Crystal; System; Functional; Remark; Result
gas-phase reaction Zr(NEtMe)4 → Zr(NEtMe)3 + NEtMe; -; a collision-limit estimate on r2SCAN-D4//PBE0-D3(BJ); not checked against measurements; "log10 of an upper bound on the high-pressure rate constant in s⁻¹ at 200 °C -17.2; log10 of an upper bound on the high-pressure rate constant in s⁻¹ at 300 °C -10.6; log10 of an upper bound on the high-pressure rate constant in s⁻¹ at 400 °C -6.0"
a-InGaZnO₄ with OH coverage of 6.9 nm⁻²; "surface O atom (bonded to H and Ga, and to Mg of the adsorbate; accepting an H bond from O; 0.8 Å below the adsorbate-free surface's top heavy atom) beside the adsorbed product of the step O-Mg(C5H5)* + H2O → O-Mg(OH)* + CpH (earlier: MgCp2 binds at O-H and loses Cp as CpH), areal coverage of 0.86 per square nanometer"; HSE06 ΔSCF on r2SCAN+rVV10 geometries; "its lab check passed, but had no case like this; one small patch, and a learned potential made the glass; the surface is metastable, as it has a lower form; the product may have lower forms"; "O 1s XPS binding energy referred to the vacuum level of the surface before adsorption and calibrated to a single measured peak 537.52 eV; O 1s core-level shift with respect to the substrate line 2.98 eV"
Ga-Zn-O in the amorphous phase (Ga:Zn at. ratio 1:1); "O atom (bonded to 2 Ga and 1 Zn; 3.19 Å from the defect) at interstitial H (charge +1; as a hydroxyl; nearest metals Ga at 2.4 Å, Ga at 2.6 Å, Zn at 2.6 Å, Zn at 2.6 Å and Zn at 2.6 Å)"; r2SCAN; "not checked against measurements; a learned potential made the glass; includes a lasting rearrangement of the glass; without the cell's charged background, about 0.2 eV higher per unit of positive charge; with the core hole its sign may differ"; "initial-state oxygen 1s core-electron binding energy minus its mean value in the film without defects 0.03 eV; initial-state O 1s core-level binding energy shift relative to the same atom in the defect-free structure -0.06 eV"
reaction Ti(N(CH3)2)2* → Ti(CH3NCH2)(N(CH3)2)* + H* on Si-terminated TiSi(210) (axes b < c < a); -; optB88-vdW//rev-vdW-DF2; this method puts whole depositions too far uphill; reaction energy relative to isolated adsorbed species, without coadsorbate interactions 0.11 eV